Simulation summary

We ran r²SCAN on technetium dinitride (TcN$_2$) (Pa-3) and found that its mean atomic volume is 9.9 A^3/atom.

When a He interstitial defect in AcO (Fm-3m) is calculated with r²SCAN, the He binding energy (one added atom) is -1.59 eV, the ΔV on adding one He atom is 6.8 Å³ and the difference in total cell magnetic moment (with minus without one interstitial He atom) is 0.00 μ_B.

When HoSc$_3$Se (Cmcm) is calculated with r²SCAN, the crystallographic density D$_x$ is 5.37 g/cm³, the energy above the convex hull of competing phases is 121 meV atom⁻¹ and the total DOS at the Fermi energy is 0.74 per eV per atom.

When CScTa (F-43m) is calculated with r²SCAN, the compression modulus is 141 GPa.

We ran HSE06 with spin-orbit coupling where it matters, at 300 K on BeS$_2$Zn (Pmn2$_1$) and found that its m*$_{DOS}$,h (HSE06) is 1.84 mₑ.

When EuF$_4$K (Pnma) is calculated with HSE06, the calculated band gap is 4.96 eV.

When Ag$_3$Au$_2$K (P6/mmm) is calculated with r²SCAN, the total magnetic moment per atom is 0.00 μ_B/atom.

When a (110)-oriented surface of AlFeOsTa (F-43m) (non-spin-polarized) is calculated with r²SCAN, the specific surface energy is 3.14 J m⁻².

We ran RPBE on a (111)-oriented surface of Al$_{11}$CuTi$_4$ (I4/mmm) and found that its ΔE_H (RPBE) is -0.45 eV.

When Pt4ZnGa4Si3 (R3m) is calculated with r²SCAN, the formation enthalpy is -0.56 eV atom⁻¹.

When HfN$_2$Tm (P6$_3$/mmc) is calculated with r²SCAN, the modulus of rigidity is 149 GPa and the modulus of elasticity is 367 GPa.

We ran HSE06 on lead selenide (PbSe) (Cmcm) and found that its calculated band gap is 1.19 eV. As measured, PbSe (phase not stated) has a band gap of 0.27 eV (300 K, at L point).

When Cd$_2$Cu$_3$Ge (P4$_1$32) is calculated with r²SCAN, the mean atomic volume is 15.1 A^3/atom.

We ran r²SCAN on Al$_2$BeMgN$_6$Si$_2$ (Cm) and found that its crystallographic density D$_x$ is 3.23 g/cm³, its energy above the convex hull of competing phases is 34 meV atom⁻¹ and its cohesive energy is 5.66 eV atom⁻¹.

When Ca2PtHfSi2O10 (P-1) is calculated with r²SCAN, the total magnetic moment per atom is 0.00 μ_B/atom.

When Ca$_2$HfO$_8$Sc$_3$ (Pmn2$_1$) is calculated with r²SCAN, the mean atomic volume is 11.9 A^3/atom.